Computed values

monoclinic HfO2 (P21/c), interstitial Li | DD-RSH-CAM | nearest-neighbour distance dNN of Li (neighbour: O), charge +1: 1.81 Å | nearest-neighbour distance dNN of Li (neighbour: O), charge 0: 1.82 Å
Cu2 O1 (Pn-3m, #224), substitutional lithium on the copper site (Li_Cu) | HSE | nearest-neighbour distance dNN of Li (neighbour: O), charge 0: 1.79 Å | magnitude of the Li displacement from its lattice site for defect charge 0: 0.01 Å
cubic Y2O3 (Ia-3), interstitial Li | r²SCAN (remark: this charge state isn't settled) | nearest-neighbour distance dNN of Li (neighbour: O), charge -1: 1.81 Å
anatase TiO2 (I41/amd), Li on Ti's site | r²SCAN (remark: this charge state isn't settled) | nearest-neighbour distance dNN of Li (neighbour: O), charge +2: 1.79 Å | magnitude of the Li displacement from its lattice site for defect charge +2: 0.42 Å | nearest-neighbour distance dNN of Li (neighbour: O), charge +1: 1.80 Å | magnitude of the Li displacement from its lattice site for defect charge +1: 0.38 Å | nearest-neighbour distance dNN of Li (neighbour: O), charge 0: 1.83 Å | magnitude of the Li displacement from its lattice site for defect charge 0: 0.51 Å
wurtzite BeO (P6₃mc, #186), interstitial lithium (Liᵢ) | DD-RSH-CAM | nearest-neighbour distance dNN of Li (neighbour: O), charge +1: 1.77 Å | nearest-neighbour distance dNN of Li (neighbour: O), charge 0: 1.78 Å
O2 Zr1 (Pca2₁, #29), substitutional lithium on the zirconium site (Li_Zr) | DD-RSH-CAM (remark: this charge state isn't settled) | nearest-neighbour distance dNN of Li (neighbour: O), charge +3: 1.84 Å | magnitude of the Li displacement from its lattice site for defect charge +3: 0.76 Å | nearest-neighbour distance dNN of Li (neighbour: O), charge +2: 1.89 Å | magnitude of the Li displacement from its lattice site for defect charge +2: 0.76 Å
periclase (MgO), substitutional lithium on the magnesium site (Li_Mg) | r²SCAN | nearest-neighbour distance dNN of Li (neighbour: O), charge 0: 1.95 Å | magnitude of the Li displacement from its lattice site for defect charge 0: 0.20 Å